formula	space group	case	functional	remark	change in unrelaxed cleavage energy per Zr atom with respect to the pristine crystal [eV]	σ<sub>max</sub> of the rigid traction–separation curve (estimated at the r²SCAN peak position) [GPa]	relative change in cohesive strength vs. the pure crystal (estimated at the r2SCAN peak-stress separation) [%]
copper (Cu)	Fm-3m, #225	brittle cleavage along a (100) sheet of Zr solutes occupying Cu lattice sites, 3.92 Zr per nm² or 1 per 4 primitive cells of the plane, neutral cell, cut between atomic planes 1.79 Å apart	r2SCAN+rVV10 on r2SCAN geometries	not checked against measurements	-0.04	24.3	-3.8